Ir2InCd (P4/mmm) by MACE-MPA-0 (machine-learned potential) -> elastic stiffness coefficient c44 102.5 GPa, Hill-averaged Poisson ratio 0.356, longitudinal wave velocity of the polycrystalline aggregate 3.996 km s⁻¹, polycrystalline transverse sound velocity 1.889 km s⁻¹, θ_D from elastic constants 246.2 K